r2SCAN, from the Fermi surface run on FeCoSi in P-3m1, trigonal finished: average plasma frequency = 4.72 eV
DFT-r2SCAN run on LaPdIn in P-62m, hexagonal, neutral vacant La site, under lanthanum-rich conditions finished: formation energy E_f = 3.29 eV